{"formula": "C1 F1 Ga1 O3", "sg": "#20", "xc": "r2SCAN+rVV10", "calculated density [g/cc]": 4.34, "energy relative to the most stable decomposition products [meV/atom]": 56, "cohesive energy of the solid [eV per atom]": 5.25}
{"formula": "Al1 Au1 O6 W1", "sg": "#5", "case": "ISPIN = 1", "xc": "r2SCAN meta-GGA", "calculated density [g/cc]": 8.09, "cohesive energy of the solid [eV per atom]": 5.42}
{"formula": "Ga2 O5 Sn2", "sg": "#14", "xc": "r2SCAN meta-GGA", "calculated density [g/cc]": 6.15, "energy relative to the most stable decomposition products [meV/atom]": 43, "cohesive energy of the solid [eV per atom]": 4.67}
{"formula": "Hf2GeN4", "sg": "Fd-3m", "xc": "r2SCAN meta-GGA", "calculated density [g/cc]": 9.48, "energy relative to the most stable decomposition products [meV/atom]": 123, "cohesive energy of the solid [eV per atom]": 6.29, "N(EF) [per eV per atom]": 0.08}
{"formula": "Bi1 Co1 Ga1 O6", "sg": "#182", "xc": "r2SCAN+U+rVV10", "calculated density [g/cc]": 7.47, "energy relative to the most stable decomposition products [meV/atom]": 180, "N(EF) [per eV per atom]": 0.02}
{"formula": "CrRhO3", "sg": "R3c", "xc": "r2SCAN+U", "calculated density [g/cc]": 6.63}
{"formula": "B2 O2 S1", "sg": "#11", "xc": "r2SCAN+rVV10", "calculated density [g/cc]": 1.75, "energy relative to the most stable decomposition products [meV/atom]": 43, "cohesive energy of the solid [eV per atom]": 6.11}
{"formula": "NaSr5Ti4V2N12", "sg": "P4mm", "xc": "DFT (PBEsol)", "calculated density [g/cc]": 4.62, "energy relative to the most stable decomposition products [meV/atom]": 52, "N(EF) [per eV per atom]": 0.10}
{"formula": "B6 Sb1", "sg": "#166", "xc": "r2SCAN+rVV10", "calculated density [g/cc]": 4.31, "energy relative to the most stable decomposition products [meV/atom]": -1}
{"formula": "Ag4 P3", "sg": "#12", "xc": "r2SCAN+rVV10", "calculated density [g/cc]": 6.88, "energy relative to the most stable decomposition products [meV/atom]": 46, "cohesive energy of the solid [eV per atom]": 3.31, "N(EF) [per eV per atom]": 0.15}
{"formula": "Fe12 Sc1 Ta3 V2", "sg": "#119", "xc": "r2SCAN meta-GGA", "calculated density [g/cc]": 9.47, "energy relative to the most stable decomposition products [meV/atom]": 72, "cohesive energy of the solid [eV per atom]": 5.23, "N(EF) [per eV per atom]": 0.50}
{"formula": "Fe22 O40 Zn7", "sg": "#1", "xc": "r2SCAN+U", "calculated density [g/cc]": 5.16, "energy relative to the most stable decomposition products [meV/atom]": 20}